Calculated properties

PBEsol ΔSCF on r²SCAN+rVV10 geometries run on bare Mo(110), surface Mo atom (bonded to 10 Mo, and to C and Ru of the adsorbate; 0.1 Å above the adsorbate-free surface's top heavy atom; one of 2 alike) beside the adsorbed product of the step Ru(dmbd)(CO)3 → Ru(dmbd)(CO)2* + CO* (dmbd = 2,3-dimethylbutadiene), coverage 0.89 per nm² (remark: its lab check passed, but had no case like this; the product may have lower forms) finished: Fermi-referenced Mo 3d5/2 XPS binding energy calibrated to a single measured peak = 227.87 eV, Mo 3d5/2 CLS relative to the substrate component = -0.03 eV